Computed values

| formula | symmetry | case | method | result |
|---|---|---|---|---|
| SnGe2SiSeS7 | P1 | - | HSE06 | Debye temperature Θ_D from the average sound velocity 233.3 K |
| Ti2GeO6 | P42/mnm | (001)-oriented surface, 8.8 Å slab | SevenNet-0+D3(BJ) (machine-learned potential) | specific surface energy 1.79 J/m² |